{"compound": "quartz (silicon dioxide)", "space_group": "P3₂21, #154", "system": "(Mg_Si–C_O) defect complex, charge -1, spin 1/2, about C1 symmetry, nucleus: O with 1 C at 1.40 Å and 1 Si at 1.60 Å, 1.4 Å from the atom with the most spin", "method": "HSE06", "principal ¹⁷O hyperfine value (smallest in size) [MHz]": 4.52, "principal ¹⁷O hyperfine value (middle in size) [MHz]": 5.44, "principal ¹⁷O hyperfine value (largest in size) [MHz]": -44.6, "core-polarization part of the isotropic ¹⁷O hyperfine coupling [MHz]": 12.6}